Simulation summary

According to r²SCAN, Hf3Zr3AlSb2 in P-62m has an ωp of 1.86 eV, a √⟨v_F²⟩ of 3.00 ×10⁵ m/s, a ρ0λ product of 44.4 ×10⁻¹⁶ Ω m², a smallest principal plasma frequency of 1.28 eV, an ωp,max of 2.67 eV and a resistivity scaling figure of merit ρλ for the best axis of 22.5 ×10⁻¹⁶ Ω m². At the r²SCAN level, La8PtCu2 in C2/m shows a shortest La–Cu distance of 2.84 Å and a shortest La–Pt distance of 3.09 Å. According to r²SCAN, ordered Cr3Ga0.5Al0.5 in Pm-3 has a theoretical band-gap energy of 0.00 eV. At the r²SCAN level, Na3MgPu2S6 in C2/m shows an average Na Bader charge of 0.86 e, an average Mg Bader charge of 1.71 e, an average Pu Bader charge of 1.92 e and an average S Bader charge of -1.36 e. At the r²SCAN level, FeAgZn2 in P4/mmm shows an incompressibility of 118 GPa. At the r2SCAN+rVV10 level, Ni3Bi2Te2 in C2/m shows a formation enthalpy of -0.13 eV atom⁻¹. According to r²SCAN, Ca3NiAl3Ge2 in P-62m has a stiffness coefficient c11 of 127 GPa, a stiffness coefficient c12 of 33.9 GPa, a stiffness coefficient c13 of 43.2 GPa, a stiffness coefficient c33 of 137 GPa and a stiffness coefficient c44 of 69.8 GPa. According to r²SCAN, La2Fe3CoSi4 in P-4m2 has a magnitude of CQ(Co) of 7.00 MHz and a highest nuclear quadrupole resonance frequency of cobalt of 1.45 MHz.